* ordered WS1.5Se0.5 [P3m1]: PBE+D3(BJ) static permittivity 12.2
* ZrGeO4 [Cmmm], at 1.5 GPa: GGA-PBEsol static permittivity 23.8
* wurtzite MgO [P63mc], -1% biaxial strain in the (10-10) plane: GGA-PBE static permittivity 6.0 [experiment: unstrained MgO (Fm-3m): static permittivity 9.8 (at 10 GHz)]
* GaSc4N5 [R-3m]: GGA-PBE static permittivity 55.2
* SnTiBa2O6 [Fm-3m], +2.4% biaxial strain in the (001) plane: GGA-PBEsol (remark: doubtful) static permittivity 49.1
* wurtzite AlN [P63mc]: GGA-PBE static permittivity 8.7 [experiment: static permittivity 9.14 (wurtzite, average)]
* ScInN2 [P3m1]: GGA-PBEsol static permittivity 13.0
* ordered Al0.5In0.5N [P3m1]: LDA (remark: doubtful) static permittivity 10.5
* tetragonal SrC2: GGA-PBE static permittivity 10.2
* SnCaF6 [R-3]: GGA-PBE static permittivity 4.9
* Na3Y3Se5S [Cm], at 2 GPa: GGA-PBEsol static permittivity 13.3
* ordered In0.5Al0.5P [P-4m2], +0.5% uniaxial strain along [001]: GGA-PBEsol static permittivity 12.1
* rock salt CsCl: LDA static permittivity 5.4 [experiment: CsCl (Pm-3m): static permittivity 7.2 (table mostly at 300 K)]
* ordered Ge0.5Si2.5N4 [R-3m], -2% biaxial strain in the (0001) plane: GGA-PBEsol static permittivity 12.6
* TiGeO4 [Cmmm], at 5 GPa: GGA-PBEsol (remark: doubtful) static permittivity 48.6
* MgBaNa2P2O8 [P-3], -2.25% biaxial strain in the (0001) plane, other dimensions held: GGA-PBE static permittivity 9.5